DFT results

[PW91] wurtzite MgSe (space group P63mc) (remark: doubtful: it includes the strain energy of another functional's geometry): total energy with respect to the NaCl-type structure = -20.62 meV atom⁻¹
[PBE+D3(BJ)] LiI (lithium iodide) (space group P6₃/mmc, No. 194) (remark: doubtful: it includes the strain energy of another functional's geometry): total energy with respect to the NaCl-type structure = -11.79 meV atom⁻¹